{"formula": "Fe on Ga's site with added H near the interface of Si3N4 on the polar faces of GaN", "case": "3.2 Å inside GaN from interface 1, Si₃N₄/GaN on the (0001) Ga face", "xc": "HSE06", "remark": "one site in one model; this method missed its lab check", "isotropic Fe-57 hyperfine coupling constant of the atom with the largest spin density, charge state +1 [MHz]": -7.9}